First-principles data

non-crystalline In–Ga–Zn oxide with [In]:[Ga]:[Zn] = 2:3:1, O atom (bonded to 1 In and 2 Ga; 3.66 Å from the defect) at interstitial H (charge +1; as a hydroxyl; nearest metals Ga at 2.4 Å, In at 2.6 Å, In at 2.9 Å, Zn at 3.0 Å and Ga at 3.1 Å) by HSE06 on r2SCAN geometries (remark: such values missed their lab check; a learned potential made the glass; includes a lasting rearrangement of the glass) => nuclear quadrupole coupling constant C_Q of ¹⁷O 5.55 MHz
bare CoSi2(111), ending in a Si-Co-Si trilayer, C atom (bonded to H, O and 2 C) of intact adsorbed iPrOH, coverage 0.91 per nm² by r2SCAN on r2SCAN+rVV10 geometries => initial-state Bader charge of C (no core hole) 0.40 e, Bader charge on core-ionised C, counting the hole's positive charge -0.67 e, gain in QTAIM electron population of the adsorbate due to the core hole (exaggerates the charge transfer) 0.48
RuCp2 adsorbed on bare anatase TiO2(101), coverage 0.86 per nm², intact by r2SCAN+rVV10 => shortest C-Ti bond length between adsorbate and surface 2.86 Å, largest adsorption-induced change in C-C bond length 0.012 Å, maximum change in Ru–C bond length upon adsorption -0.011 Å
a-In-Zn-O (cation ratio In:Zn = 1:1), O atom (bonded to 3 In and 1 Zn; 2.70 Å from the defect) at an O vacancy holding one H (charge +1; as H on metal; the missing O was bonded to 3 In and 1 Zn; nearest metals Zn at 2.0 Å, In at 2.2 Å, In at 2.2 Å, In at 2.7 Å and Zn at 3.3 Å) by HSE06 on r2SCAN geometries (remark: such values missed their lab check; a learned potential made the glass; the sign means little, as η is near 1) => nuclear quadrupole coupling constant C_Q of ¹⁷O -1.56 MHz
N vacancy near the interface of Si3N4 deposited on the polar faces of Al0.25Ga0.75N, 1.2 Å into the amorphous Si3N4 from interface 1, the metal face, (0001), of Al0.25Ga0.75N against Si3N4, at a site bonded to 1 Ga + 2 Si by HSE06 (remark: one site in one model; this method missed its lab check) => isotropic HFCC (29Si) of the atom with the largest spin population, charge state 0 -585.8 MHz
H-terminated Si(001)-(2×1) with one subsurface Sn atom directly below the reaction site, reaction H* + H* → H2(g) (recombinative desorption) at neighbouring atoms of two dimers in one row (Si-H and Si-H), 2.36 nm² surface cell by HSE06-D3(BJ)//r2SCAN+rVV10 (remark: not checked against measurements) => reaction energy including product desorption 2.34 eV, energy of reaction to the adsorbed products (desorption not included) 2.27 eV, desorption energy of the gaseous product 0.07 eV
SiCl4 on clean TiN(100), 0.86 intact molecules per nm² by r2SCAN+rVV10 (remark: at best metastable, as a reacted form is lower in r2SCAN+rVV10) => net atoms-in-molecules (Bader) charge on the adsorbate -0.15 e, ΔWF on adsorption 0.86 eV
4-atom Zn nucleus on a Ru(0001) substrate, unreacted with the surface by PBEsol (remark: the same calculation in r2SCAN+rVV10 missed its lab check; a larger cell may hold a lower, longer shape) => energy of the heaped or upright form less the flat-lying form 0.98 eV
non-crystalline In–Ga–Zn oxide with [In]:[Ga]:[Zn] = 2:1:1, In atom (bonded to 5 O; 3.54 Å from the defect) at an O vacancy holding two H (charge 0; as two H on metals; the missing O was bonded to 4 In; nearest metals In at 1.9 Å, In at 2.4 Å, In at 2.6 Å, In at 3.5 Å and In at 3.6 Å) by LAK on r2SCAN geometries (remark: such values missed their lab check, which had only other elements; a learned potential made the glass; includes a lasting rearrangement of the glass) => ¹¹⁵In nuclear quadrupole coupling constant (C_Q) -237 MHz
antiparallel PtSe2 bilayer at the midpoint of the sliding path from AbC AcB to AbC BaC, site letters run upward through the stack, cations lowercase and anions uppercase by HSE06-D3(BJ) on r2SCAN+rVV10 geometries (remark: not checked against measurements; sensitive to the layer spacing, which this method didn't relax) => stacking energy ΔE_stack relative to the AbC AcB registry 45.44 meV per unit cell
one W atom on free-standing single-layer 1H-MoS2 with 2 S vacancies at nearest separation across the two faces, at +4% (tensile) biaxial strain by RPBE on r2SCAN+rVV10 geometries (remark: the same calculation in r2SCAN+rVV10 missed its lab check) => −ΔE_ads at the most stable site, relative to the free atom 5.53 eV, transition-state energy for penetration relative to the free atom -3.46 eV, relative energy of the deepest site (zero: adatom on pristine sheet) -1.39 eV, transition-state energy for passing through the sheet, relative to an adatom on the pristine sheet 0.68 eV
non-crystalline In–Ga–Zn oxide with [In]:[Ga]:[Zn] = 1:2:1, O atom (neighbours Ga at 1.89 Å (which has 5 O), In at 2.10 Å (5 O), In at 2.18 Å (6 O)), quenched sample no. 2, free of defects, convolved with a 1 eV broadening function, energies calibrated on the observed peak of ZnO by r2SCAN with a full core hole (remark: such values missed their lab check; a learned potential made the glass) => O K-edge onset energy (σ = 0.25 Mb) 531.29 eV, centroid energy of the O K-edge absorption spectrum between 528 and 548 eV 538.63 eV, oxygen K-edge absorption peak energy (1st of 3 peaks) 533.6 eV, energy of the 2nd of 3 peaks in the O K-edge XANES 535.8 eV, position of the 3rd of 3 oxygen K-edge X-ray absorption peaks 541.7 eV
bare In0.5Ga0.5As(110), recoil ejection of As from the surface, kick along the outward normal to the As atom, which has 2 As-In and 1 As-Ga bonds to the surface and is outermost, 1.46 nm² cell at 0 K by r²SCAN (remark: on a coarse k-mesh that may miss the band edges) => calculated pre-kick E_gap of the slab 1.65 eV
Pd2Al3 [P-3m1], site-exchange disorder, long-range order parameter S = 0.00, with 1 fully ordered and 0 fully disordered, static lattice, directionally averaged by LDA + Kubo-Greenwood on PBEsol geometries (remark: not checked against measurements; the lattice partly rebuilt itself on relaxing; a cell changed shape, which a film might not allow; not fully relaxed) => residual electrical resistivity 113 μΩ·cm
gas-phase reaction RhCp(vtms)(CO) → RhCp(CO) + SiMe3(vinyl), vtms: vinyltrimethylsilane by a collision-limit estimate on PBE0-D3(BJ) (remark: not checked against measurements; a ground state's spin is unsure) => log₁₀ of the upper-bound high-pressure-limit rate coefficient in s⁻¹ at 200 °C -2.5, log₁₀ of the upper-bound high-pressure-limit rate coefficient in s⁻¹ at 300 °C 1.5, log₁₀ of the upper-bound high-pressure-limit rate coefficient in s⁻¹ at 400 °C 4.4
gas-phase elimination of an atomic hydrogen anion from GaH2F⁻ to leave GaHF by ωB97M-V//ωB97X-D3(BJ) (remark: not checked against measurements) => dissociation energy (T = 0 K) 3.01 eV